Crystal, Space group, Method, Remark, Energy of mixing from AlP and AlAs in the F-43m structure [meV/atom]
Al2AsP, P-4m2, AM05, doubtful: it includes the strain energy of another functional's geometry, 7.005